## Ca2SbTaO6 (P4/mmm)
MACE-MPA-0 (machine-learned potential) results
remark: without LO-TO splitting
highest-frequency Γ mode without LO–TO splitting: 680 cm-1

## PbGe (P63mc)
GGA-PBEsol results
a: 4.454 Å
unit cell dimension c: 7.332 Å
density ρ: 7.378 g cm⁻³
mean nearest-neighbour (NN) spacing: 2.731 Å